## orthorhombic ScTaO4 in Cmc21, #36
DFT (r2SCAN) results
remark: doubtful
hole mass (harmonic mean over directions): 1.690 m_e

## tetragonal YSc2InN4 in I4/mmm, #139
r2SCAN+D3(BJ) results
remark: doubtful
hole mass (harmonic mean over directions): 0.535 m_e

## orthorhombic Sr2BiNbO6 in Amm2, #38
DFT (r2SCAN) results
hole mass (harmonic mean over directions): 1.528 m_e

## trigonal ordered Ga0.625Al0.375Te in P3m1, #156
DFT (LDA) results
remark: doubtful: the gap is so narrow that the bands may be inverted
hole mass (harmonic mean over directions): 0.198 m_e

## tetragonal ordered Ge0.5Si2.5N4 in I-4, #82, ε_biax = +2% in the (110) plane, all other strains zero
DFT (LDA) results
remark: doubtful
hole mass (harmonic mean over directions): 1.360 m_e

## cubic AlPb2TaO6 in Fm-3m, #225, using the ScPb2TaO6 cell parameters
DFT (PBEsol) results
hole mass (harmonic mean over directions): 0.490 m_e

## 3C-SiC, uniaxial [110] strain of -0.75%
WC results
hole mass (harmonic mean over directions): 0.486 m_e
experiment: unstrained SiC (3C, F-43m): hole mass = 0.45 m_e

## monoclinic InSc3O6 in Cm, #8
DFT (PBE) results
hole mass (harmonic mean over directions): 3.196 m_e

## alpha-Rh2O3, biaxial ε_∥ = +2%, (0001) plane
r2SCAN+D3(BJ) results
hole mass (harmonic mean over directions): 2.184 m_e
energy relative to the unstrained cell: 8.677 meV/atom
mean in-plane stress, positive in tension: 6.681 GPa

## cubic AgTaO3, ε_biax = -3% in the (001) plane, all other strains zero
DFT (LDA) results
remark: doubtful
hole mass (harmonic mean over directions): 0.795 m_e

## orthorhombic YZrNO2 in Pmma, #51
DFT (PBE) results
hole mass (harmonic mean over directions): 0.496 m_e

## Li2TaNbO6 in C2, +1% uniaxial strain along [001]
DFT (PBE) results
hole mass (harmonic mean over directions): 1.532 m_e